compound	space group	case	method	remark	formation energy [eV per atom]
rhombohedral MnNiSTe	#160	2D sheet, 1 layer thick	r2SCAN+rVV10	doubtful	-0.50
monoclinic MnPt₂Se₆	#12	-	rVV10	-	-0.35
orthorhombic Yb₂CoNi₃Si₄	#21	-	DFT (PBEsol)	-	-0.79
orthorhombic TaPtSe₅	#63	2D sheet, 1 layer thick	rev-vdW-DF2	-	-0.45